First-principles data

Within HSE06, ordered InGa$_{0.5}$Al$_{0.5}$Se$_{3}$ [C2/c] is found to have a calculated VBM–CBM gap of 1.47 eV. Within r2SCAN, the CsAlSe$_{2}$(001) surface [C2/c] (t$_{film}$ = 5.5 Å) is found to have a calculated VBM–CBM gap of 3.08 eV. Within PBEsol, CaMg$_{5}$Ag$_{2}$ [Immm] is found to have a calculated VBM–CBM gap of 0.00 eV. Within PBEsol, the Ti$_{8}$In(100) surface [I4/mmm] (t$_{film}$ = 8.9 Å) is found to have a calculated VBM–CBM gap of 0.00 eV. Within PBEsol, Ho$_{2}$CF$_{2}$ [P$\bar{3}$m1] (remark: doubtful: the gap is so narrow that the bands may be crossed or inverted) is found to have a calculated VBM–CBM gap of 0.12 eV. The (110) surface of TiW4 [I4/m] (10.0 Å film) was studied in PBEsol, where its calculated VBM–CBM gap equals 0.00 eV. Ta$_{4}$Pd [Fmmm] was studied in rev-vdW-DF2, where its calculated VBM–CBM gap equals 0.00 eV. Within PBEsol0, calcium orthogermanate [Fddd] is found to have a calculated VBM–CBM gap of 6.15 eV. the ordered Cd$_{0.2}$Hg$_{0.8}$S$_{0.4}$Se$_{0.6}$(100) surface [Imm2] (t$_{film}$ = 4.3 Å) was studied in HISS, where its calculated VBM–CBM gap equals 2.26 eV. Within LDA, the (100) surface of Ti2NbGe2 [P4/mbm] (13.6 Å film) is found to have a calculated VBM–CBM gap of 0.00 eV. the Ca$_{2}$Ir$_{2}$In(100) surface [P4/mbm] (t$_{film}$ = 13.7 Å) was studied in HSE06, where its calculated VBM–CBM gap equals 0.00 eV. the CaPd$_{2}$Zn$_{2}$(100) surface [I4/mmm] (t$_{film}$ = 4.1 Å) was studied in HSE06, where its calculated VBM–CBM gap equals 0.00 eV.